PET-OMat-S (machine-learned potential) predicts that In3GaS2Te4 (P1, triclinic) has a transverse wave speed cT in a polycrystalline solid of 1.550 km/s and a Debye temperature from elastic constants of 157.1 K.